DFT results

Co substituting for one N atom in the outermost layer of the TiN(100) surface, Co displaced from the lattice site after relaxation by BEEF-vdW on rescaled rev-vdW-DF2 geometries (remark: the same calculation in rev-vdW-DF2 missed its lab check on pure metals; a lower state may have been missed; reference state: a lower magnetic state may have been missed) → ΔE_seg (this site minus the equivalent site at 4.3 Å depth) -1.68 eV
cubic In2O3, carbon incorporated on the oxygen sublattice complexed with titanium incorporated on the indium sublattice (CO–TiIn), ground-state configuration in each charge state by r2SCAN meta-GGA (remark: not checked against measurements) → relaxation volume at charge +1, Fermi level at the top of the valence band -2.6 Å3, V_rel (q = +1, EF = CBM) 2.8 Å3, lower bound over defect orientations of the formation energy change per unit tensile biaxial strain in the (001) plane, charge +1, Fermi level at VBM -27 meV/%, largest (most positive) strain derivative of the formation energy among defect orientations, (001) biaxial tension, charge state +1, Fermi level at the valence band maximum 96 meV/%, dE_f/dε for uniaxial stress ∥ [110] (ε > 0 in tension, q = +1, EF = E_VBM, min. over orientations) -25 meV/%, strain coefficient of the formation energy (tension positive) for uniaxial loading along [110] with free lateral relaxation, most positive over orientations, charge +1, Fermi level at EV 58 meV/%
Nd/Al co-doped SrTiO3 perovskite (3 Nd replacing Sr and 3 Al replacing Ti per 8 f.u.), one special quasirandom structure, stress-free, space group P1, pseudo-cubic axes ordered a ≤ b ≤ c by DFT-LDA (remark: the same calculation in r2SCAN+rVV10 missed its lab check; the cell is polar, so this may be a frozen ferroelectric's response; omits the quantum motion that keeps real SrTiO3 non-polar) → soft TO mode frequency for E ∥ a 136 cm-1, soft-mode frequency along the b axis 53 cm-1, polar soft-mode frequency ωSM along c 190 cm-1, relative contribution of the soft mode to the lattice dielectric constant along a 0.25, relative weight of the soft mode in the phonon part of the permittivity (E ∥ b) 0.10, ratio of the soft-mode dielectric strength to the ionic permittivity along c 0.13
bare monoclinic HfO2(-111), N atom (in C4H13N2Si; bonded to 2 C and Si, and to Hf of the surface; one of 2 alike) of the adsorbed product of the step SiH(NMe2)3 → SiH(NMe2)2* + NMe2*, coverage 0.76 per nm² by HSE06 ΔSCF on r²SCAN+rVV10 geometries (remark: its lab check passed, but had no case like this; the product may have lower forms) → N 1s binding energy (referenced to the vacuum level of the adsorbate-free surface, calibrated to one measured line) 405.05 eV
pristine β-Ga2O3(010), etch step Cl2(g) → Cl (on 1 O) + Cl (on 2 Ga), with the surface's O-Ga formed (Cl2 breaking its Cl-Cl bond), simulation box with 1.37 nm² in-plane area by RPBE//r²SCAN+rVV10 (remark: not checked against measurements; the surface is metastable, as it has a lower form) → intrinsic activation barrier (referenced to the adsorbed reactants) 0.22 eV, ΔE‡ measured from the separated reactants 0.05 eV, backward activation energy Ea,b 0.64 eV
amorphous Na2Si2O5 with one added Co atom, defect charge +1, energetically preferred site of each cell, arithmetic mean over cells by r2SCAN meta-GGA (remark: a learned potential made the glass) → Bader charge of Co 0.73 e, total magnetization 2 μB
Hf (P6_3/mmc), Fe impurity by RPBE on r²SCAN geometries (remark: the same calculation in r2SCAN missed its lab check) → equilibrium Ea for interstitial diffusion, from the ground-state site 0.80 eV
Ruddlesden-Popper Sr5Sn4O13, stress-free by HSE06 on r²SCAN+rVV10 geometries (remark: not checked against measurements) → energy relative to 4 perovskite SrSnO3 + 1 rock-salt SrO -163.1 meV per formula unit
aqueous cleavage of the Si-O bond of Si(OSiH3)2(O⁻)-OSiH3 (a cluster model of SiO2 in an alkali) by water (helped by H3PO4), associative pathway, 3 additional explicit waters, etchant concentration 1 mol/L by r²SCAN-D4/SMD//B3LYP-D4 (remark: this method missed its lab check) → Gibbs energy change ΔG for forming the prereaction complex from the separated reactants at 25 °C -52.5 kJ mol⁻¹, relative free energy ΔG of the adduct IM1 at 25 °C (separated reactants taken as zero) -1.1 kJ mol⁻¹, relative Gibbs energy of TS2 (hydrogen transfer, 25 °C, separated reactants as zero) -6.3 kJ mol⁻¹, G_rel of intermediate 2 (adduct, 25 °C, reference: reactants at infinite separation) -10.0 kJ mol⁻¹, relative free energy ΔG of the adduct INT3 at 25 °C with the separated reactants as reference -2.6 kJ mol⁻¹, ΔG(isolated reactants → Si–O cleavage TS4) at 25 °C 1.8 kJ mol⁻¹
polar orthorhombic (Pca21) Hf0.5Zr0.5O2 with Tb on 12.5% of the cation sites and compensating vacancies on 3.12% of the O sites, σ = 0, Hf14Zr14Tb4O62 SQS (one configuration), homogeneous P reversal through Pbcm, O anions traversing the metal planes by GGA-PBEsol (remark: the same calculation in r2SCAN+rVV10 missed its lab check; real films switch at far lower fields) → forward-switching intrinsic Ec, from the steepest gradient of the energy–polarization path 21.6 MV/cm, intrinsic coercive field from max. dE/dP along the path, backward switching 28.3 MV/cm
the reaction Ru(acac)3* + O* → Ru(acac)2* + CH3C(O)2CHC(CH3)O* on Ru(10-11), acac: acetylacetonate by rev-vdW-DF2 (remark: this method missed its lab check; close to its periodic image, so may depend on the cell's size; the saddle is only one stage's, and another may be higher; the barrier may be far too high, as the path may not begin at the reactant's lowest pose; DFT didn't follow the whole path) → Ea relative to separately adsorbed reactants 1.94 eV
amorphous oxide with a metal composition of In:Ga:Zn = 3:2:1, In atom (bonded to 6 O at 2.11 to 2.24 Å), pristine structure from quench run 8 by r²SCAN with semicore states (remark: such values missed their lab check, which had only other elements; a learned potential made the glass) → ¹¹⁵In quadrupolar coupling constant C_Q -103 MHz